First-principles data

formula; functional; remark; result
the reaction Ta(CH3C(CH2)CH3)(CH3)3Cl* → Ta(CH3)3Cl* + CH3C(CH2)CH3* on Al-terminated Al3Ta(110); rev-vdW-DF2; -; "Ta-C bond length in the transition state (breaking bond) 3.94 angstrom; ν‡ (magnitude of the imaginary frequency, fixed slab) 66 cm^-1; net QTAIM charge on the adsorbate in the transition state -2.41 e; zero-point energy correction to the forward activation energy -0.05 eV"
elementary step Ta(CH3)2Cl2* + * → Ta(CH3)Cl2* + CH3* on Si-terminated TaSi2(10-12); rev-vdW-DF2; "the saddle has no imaginary mode on a rigid slab; the saddle is mainly another motion than the bond's breaking"; "Ta-C bond length in the transition state (breaking bond) 2.53 angstrom; net QTAIM charge on the adsorbate in the transition state -0.64 e; zero-point energy correction to the forward activation energy 0.00 eV"
Ta(CH3)2(NH2)Cl2(a) + H(a) → Ta(CH3)(NH2)Cl2(a) + CH4(a) on an ε-TaN(10-11) slab terminated by N atoms; rev-vdW-DF2; -; "Ta-C bond length in the transition state (breaking bond) 2.35 angstrom; C-H bond length in the transition state (forming bond) 1.54 angstrom; ν‡ (magnitude of the imaginary frequency, fixed slab) 1044 cm^-1; net QTAIM charge on the adsorbate in the transition state -0.78 e; zero-point energy correction to the forward activation energy -0.02 eV"